With r²SCAN, we obtain for HgZn3S4 in P-43m, #215 an E_f of -0.77 eV atom⁻¹.

With PBEsol, we obtain for InGa4AlP6 in P3m1, #156 an E_f of -0.39 eV atom⁻¹.

With HSE06, we obtain for Ta2HfAl9 in Fmmm, #69 (remark: doubtful: it includes the strain energy of another functional's geometry) an E_f of -0.40 eV atom⁻¹.

Calculations on Zn6PbS6Se in R3m, #160 with r²SCAN yield an E_f of -0.87 eV atom⁻¹.

Calculations on A15 Nb3Au with r²SCAN yield an E_f of -0.13 eV atom⁻¹.

Calculations on MoRu5 in P-62m, #189 with HSE06 yield an E_f of -0.04 eV atom⁻¹.

With LDA, we obtain for WPt in P-1, #2 (remark: doubtful: it includes the strain energy of another functional's geometry) an E_f of -0.20 eV atom⁻¹.

Calculations on Ca2Ga4SO7 in R3m, #160 with r²SCAN yield an E_f of -2.15 eV atom⁻¹.

With WC, we obtain for MgBiO3 in R-3, #148 an E_f of -1.68 eV atom⁻¹.

With WC, we obtain for YSc2AlN4 in R-3m, #166 (remark: doubtful: it includes the strain energy of another functional's geometry) an E_f of -1.74 eV atom⁻¹.

Calculations on HgTl2PbCl4 in C2/m with optB88-vdW (remark: doubtful: it includes the strain energy of another functional's geometry) yield an E_f of -1.11 eV atom⁻¹.

With vdW-DF-cx, we obtain for Ba3HfSn2O9 in P-3m1, #164 an E_f of -2.84 eV atom⁻¹.

Calculations on Sc2BiSe in R-3m, #166 with PBEsol yield an E_f of -1.19 eV atom⁻¹.

Calculations on Ga7P4N3 in R3m, #160 with PET-OMat-S (machine-learned potential) yield an E_f of -0.22 eV atom⁻¹.

With r²SCAN, we obtain for CoPt7 in Fm-3m, #225 an E_f of -0.09 eV atom⁻¹.

With rSCAN, we obtain for SnCd2SSe2 in P3m1 (remark: doubtful: it includes the strain energy of another functional's geometry) an E_f of -0.58 eV atom⁻¹.

Calculations on K4SiCN4 in C2/m, #12 with HSE06 yield an E_f of -0.24 eV atom⁻¹.

Calculations on Rh3CuAl4 in P4/mmm with MACE-MPA-0 (machine-learned potential) yield an E_f of -0.87 eV atom⁻¹.

Calculations on SrAg2Zn in R3m, #160 with PBEsol yield an E_f of -0.18 eV atom⁻¹.

Calculations on BeCd4Te5 in I-4, #82 with PET-OMat-S (machine-learned potential) yield an E_f of -0.43 eV atom⁻¹.

With WC, we obtain for NbAu6Ga in P4/mmm, #123 (remark: doubtful: it includes the strain energy of another functional's geometry) an E_f of 0.03 eV atom⁻¹.

With SevenNet-0 (machine-learned potential), we obtain for AlNiCu in P4mm, #99 an E_f of -0.27 eV atom⁻¹.

With PBEsol, we obtain for CaTiNiAs2 in I-4m2, #119 an E_f of -0.87 eV atom⁻¹.

With LDA, we obtain for TiCu4Al3 in I4/mmm (remark: doubtful: it includes the strain energy of another functional's geometry) an E_f of -0.24 eV atom⁻¹.